First-principles data

## amorphous 29.9Al₂O₃·29.9PbO·20.8GeO₂·19.5ZrO₂
r²SCAN+rVV10 results
remark: a learned potential made the glass
ion-clamped dielectric constant: 3.59
εs: 13.8

## a-(In₂O₃)₀.₃₆₈(Ga₂O₃)₀.₃₄₂(ZnO)₀.₂₉₁
r²SCAN+rVV10 results
remark: a learned potential made the glass
ion-clamped dielectric constant: 4.13
εs: 14.7

## amorphous 33.3B₂O₃·53.3MgO·13.3SiO₂
r²SCAN+rVV10 results
remark: a learned potential made the glass
ion-clamped dielectric constant: 2.46
εs: 6.48

## amorphous 75.4SiO₂·9.3P₂O₅·15.3CaO
r²SCAN+rVV10 results
remark: a learned potential made the glass
ion-clamped dielectric constant: 2.30
εs: 5.25